* amorphous HfO2 with 6.7×10¹⁴ OH/cm², reaction O-[C6H11]* + HfCp(NMe2)3 → O-Hf(C5H5)(NMe2)2* + [C6H11]NMe2 (HfCp(NMe2)3 = (cyclopentadienyl)tris(dimethylamido)hafnium) at a full inhibitor layer of 3-hexyne (bound by hexyne + H* → C6H11*; 2.5 per nm²), less one molecule per cell,, 1.19 nm² periodic slab, gas held at 10 Pa: transition-state theory on r2SCAN+rVV10 (remark: not checked against measurements; an unconfirmed saddle; one patch of a glass that a learned potential made; with estimated vibrations) base-10 logarithm of the per-site net rate in s⁻¹ at 150 °C, assuming no competing reactions -10.1, base-10 logarithm of the per-site net rate in s⁻¹ at 250 °C, assuming no competing reactions -8.9, base-10 logarithm of the per-site net rate in s⁻¹ at 350 °C, assuming no competing reactions -8.1
* amorphous multicomponent oxide with In, Ga and Zn cations in a mole ratio of 3:2:1, Zn atom (bonded to 4 O; 3.99 Å from the defect) at interstitial H (charge -1; as a hydroxyl; nearest metals Ga at 2.4 Å, In at 2.8 Å, In at 2.9 Å, In at 3.1 Å and Ga at 3.1 Å): DFT (r2SCAN) (remark: such values missed their lab check; a learned potential made the glass; metals trap two of the electrons, and in HSE06 such forms are almost never as stable as charge +1; includes a lasting rearrangement of the glass) QCC C_Q for Zn-67 25.5 MHz, EFG asymmetry parameter η 0.65
* surface reaction OH(ads) → H(ads) + O(ads) on Ru(10-11): harmonic transition-state theory on r2SCAN+rVV10//rev-vdW-DF2 (remark: the same calculation in rev-vdW-DF2 missed its lab check on barriers) log10 k_fwd (s⁻¹) at 200 °C 5.8, log10 k_fwd (s⁻¹) at 300 °C 7.1, log10 k_fwd (s⁻¹) at 400 °C 8.0, base-10 logarithm of the per-site reverse rate constant in s⁻¹ at 300 °C and unit coverages 1.2
* rhombohedral dibismuth tritelluride, B interstitial (B(i)): r2SCAN+rVV10 Q_Bader(B), q = +3 0.07 e, Q_Bader(B), q = +1 -0.09 e
* H:Si(001)-2×1, band of the Si-H stretch of SiH bonded to three Si (2 modes per cell) at the reacting site before the step BH3(g) + H* → BH2* + H2(g) (at a surface Si atom), 2.4 nm² supercell: DFT (PBEsol) intensity-weighted mean harmonic frequency 2095 cm-1
* a Si dangling bond (backed by one Ge, one O and one Si) near the interface of HfO2/SiO2 on Si0.5Ge0.5(001) strained to Si, 0.4 Å into the Si0.5Ge0.5 from interface 4, the lower (001) face of Si0.5Ge0.5 against SiO2, total charge 0, reaction: Si• + H2 → Si-H + H: r2SCAN + harmonic transition-state theory (remark: one path at one site in one model; the released atom ends up bonded, not free; only H's modes are counted; no tunnelling; the same calculation in HSE06 missed its lab check) forward-rate isotope ratio, H over D, at T = 125 °C 4.8, forward-rate isotope ratio, H over D, at T = 400 °C 2.8
* wurtzite InN in P63mc, vacancy on N's site, charge +3: DFT (PBEsol) (remark: a lower structure may have been missed; this charge state may not be the stable one) radial distance r from the vacancy site to each of the 3 nearest In atoms 2.51 Å, radial distance r from the vacancy to its 4th nearest indium atom 2.61 Å
* monoclinic (P21/c) ZrO2 with Gd on 3.12% of the cation sites and F on 1.56% of the anion sites, stress-free, one quasi-random Zr31GdO63F cell: r2SCAN+rVV10 volumetric mass density 5.902 g/cm^3, effective frequency of the polar phonons 346 cm-1
* bond scission of adsorbed CH2CH(CH2)O that gives CH2CHCH2* and O* on molybdenum (321): optB88-vdW//rev-vdW-DF2 (remark: the same calculation in rev-vdW-DF2 missed its lab check) activation energy (E_a) relative to the adsorbed reactant state 0.18 eV
* zinc-doped Hf0.5Zr0.5O2, monoclinic P21/c polymorph, 3.12% cation-site substitution, 1.56% of O sites vacant as compensation, stress-free, Zr16Hf15ZnO63 SQS supercell, one configuration: r2SCAN+rVV10 monoclinic cell angle 99.3 deg, cell volume normalized per cation site 34.64 Å³
* hydroxyl-terminated beta-Ga2O3 (010) surface carrying 5.8 OH/nm² at terminal sites and 5.8 OH/nm² at bridging sites, C atom (in C9H24HfN3; bonded to 2 H, N and C; one of 3 alike) of the adsorbed product of the step O-H* + Hf(NEtMe)4 → O-Hf(NEtMe)3* + HNEtMe, coverage = 0.73/nm2: r2SCAN ΔSCF on r2SCAN+rVV10 geometries (remark: not checked against measurements; the product may have lower forms) C 1s BE shift from C with 2 H, N and C as bonded neighbors in TEMAH vapor -0.99 eV, initial-state part of the C 1s shift (relative to C bonded to 2 H, N and C in gaseous Hf(NEtMe)4) 0.05 eV, final-state (screening) part of the C 1s shift (relative to C bonded to 2 H, N and C in gaseous Hf(NEtMe)4) -1.04 eV
* yttrium-doped tetragonal HfO2 (space group P42/nmc) with Y on 18.8% of its cation sites and compensating vacancies on 4.69% of its O sites, stress-free, Hf26Y6O61 SQS supercell, one configuration: hybrid DFT (HSE06) (remark: not checked against measurements; the tetragonal cell is distorted, and is tetragonal only on average; nearer to cubic than to tetragonal) minimum pseudocubic lattice parameter 5.118 Å, intermediate pseudocubic lattice constant 5.126 Å, length of the longest pseudocubic cell edge 5.149 Å
* bare r-TiO2(110) (rutile phase), Cl atom (in ClMoO2; bonded to Mo, and to Ti of the surface) of the adsorbed product of the step MoO2Cl2 → MoO2Cl* + Cl*, coverage = 0.87/nm2: HSE06 ΔSCF on r2SCAN+rVV10 geometries (remark: its lab check passed, but had no case like this; the product may have lower forms) Cl 2p3/2 core-level binding energy (CLBE, from the surface's pre-adsorption vacuum level, aligned to one measured peak) 204.56 eV
* [Ru(C6H15NO3)(H2O)3]³⁺ in aqueous solution, octahedral, doublet, ligand bound by 2 alcohol OH and 1 amine N, protonated at alcohol O and coordinated alcohol O ×2; ligand, in any protonation state: triethanolamine: B3LYP-D4/C-PCM with no outer waters highest harmonic frequency 3790 cm-1
* T-phase (P42/nmc) ZrO2 (112) film with 8 layers of metal ions and vacuum on both sides, planes indexed in a 3.6 Å × 3.6 Å × 5.2 Å cell, peroxide-type O adatom coverage of 3 per 37 Å² cell on each face: r2SCAN+rVV10 (remark: not checked against measurements) mean bond length of peroxide O bound to 3 cations (at the surface) 2.18 Å, mean Bader charge of peroxide O bound to 3 cations (at the surface) -0.78 e
* chlorinated α-Al2O3(0001), with 5.1 terminal Cl and 5.1 bridging OH per nm², etch step *AlCl + *OH + HCl(g) → *AlCl-Cl + H2O(g) (HCl turning OH into H2O), surface unit cell of 1.37 nm²: rev-vdW-DF2//r2SCAN+rVV10 (remark: not checked against measurements; includes a rearrangement after desorption; the product is barely a minimum) desorption energy (E_des) of the gas-phase product -0.06 eV
* AsI3 crystal, molecular solid, space group: R-3, formula units per primitive cell: 2: r2SCAN+rVV10//rev-vdW-DF2 (remark: the same calculation in rev-vdW-DF2 missed its lab check on differences between like compounds; the crystal's bond lengths may be wrong, to judge by measurements; the molecule's bonding changes as it leaves the crystal) sublimation energy excluding zero-point and thermal contributions 94.6 kJ mol⁻¹, solid-to-gas enthalpy change at 298 K 89.8 kJ mol⁻¹
* gaseous MeC≡CMe, name: 2-butyne: binary-encounter-Bethe (BEB) theory on Hartree-Fock orbitals with an ωB97M-V threshold (remark: not checked against measurements) ⟨σ_ion v⟩ for Maxwellian electrons at kT_e = 2 eV 3.4e-16 m³/s, ⟨σ_ion v⟩ for Maxwellian electrons at kT_e = 3 eV 2.4e-15 m³/s, ⟨σ_ion v⟩ for Maxwellian electrons at kT_e = 5 eV 1.4e-14 m³/s, ⟨σ_ion v⟩ for Maxwellian electrons at kT_e = 10 eV 6.9e-14 m³/s
* gaseous ZnEt(iPr), name: ethyl(isopropyl)zinc: PBE0-D3(BJ)//ωB97X-D3(BJ) (remark: not checked against measurements) adiabatic IP 7.62 eV
* hexagonal MgAu2Ga in P6_3/mmc: DFT (r2SCAN) (remark: not checked against measurements) ballistic conductance per unit area across the (0001) plane 0.357 ×10¹⁵ S/m², ballistic conductance per unit area across the (10-10) plane 0.610 ×10¹⁵ S/m², ballistic conductance per unit area across the (11-20) plane 0.582 ×10¹⁵ S/m², ballistic conductance per unit area across the (10-11) plane 0.584 ×10¹⁵ S/m², ballistic conductance per area, mean over all planes 0.532 ×10¹⁵ S/m²
* dissociation step *CHCNH → *CNH + *CH on the (111) facet of Rh: rev-vdW-DF2 (remark: not checked against measurements) ΔE_r (each adsorbed species calculated separately) -0.51 eV
* 2H-WS2 (space group P63/mmc) with As replacing 2.08% of the S atoms (7.7×10²⁰ cm⁻³), neutral dopants periodically arranged in the layered bulk, cell fixed to the undoped r2SCAN+rVV10 one, spin-orbit interaction omitted: TASK on r2SCAN+rVV10 geometries (remark: the same calculation in HSE06 missed its lab check) theoretical band gap change of the undoped host at the same hole concentration in a jellium background 0.005 eV, hole effective mass from the plasma frequency (undoped host in jellium, same p) 0.761 m₀, unscreened plasma energy of the pristine host with as many holes and a uniform compensating background charge 1.18 eV
* gas-phase reaction MoCpH(CO)3 + NH3 → MoH(NH2)(CO)3 + CpH: transition-state theory on CCSD(T)//PBE0-D3(BJ) (remark: not checked against measurements; the saddle lies below the separated products; the barrier from the reactants' complex may be much higher) log10 of the reaction frequency per molecule (s⁻¹) in 100 Pa of co-reactant at 200 °C -21.3, log10 of the reaction frequency per molecule (s⁻¹) in 100 Pa of co-reactant at 300 °C -17.2, log10 of the reaction frequency per molecule (s⁻¹) in 100 Pa of co-reactant at 400 °C -14.3
* gas-phase dissociative electron attachment e⁻ + MoCp(NH2) → Mo(NH2) + Cp⁻: PBE0-D3(BJ)//ωB97X-D3(BJ) (remark: not checked against measurements; a structure keeps a stray imaginary mode) minimum energy thermochemically required for the reaction at 0 K 2.01 eV